First-principles data

* otherwise hydrogen-terminated Ge(001) 2x1 surface, reaction Si2H6(g) → SiH3* + SiH3* (dissociative adsorption) at the two atoms of one dimer (bare Ge and bare Ge), in-plane supercell area 2.56 nm²: RPBE//r2SCAN+rVV10 (remark: r2SCAN+rVV10 missed its lab check on barriers) activation barrier from the adsorbed state 0.62 eV, ETS relative to separated reactants 0.81 eV, activation energy for the back reaction 2.00 eV, effective energy barrier (largest climb from any state to any later state on the path) 0.81 eV
* Si(111), with one H on each top Si atom, etch step (*Si)GeH3 + HF(g) → *SiH + GeH3F(g) (HF breaking the last Ge-Si back bond), 1.15 nm² cell: rev-vdW-DF2//r2SCAN+rVV10 (remark: r2SCAN+rVV10 missed its lab check on barriers) intrinsic activation energy (relative to the adsorbed reactant) 1.78 eV, transition state energy with respect to the separated reactants 1.63 eV, reverse barrier from the adsorbed products 1.75 eV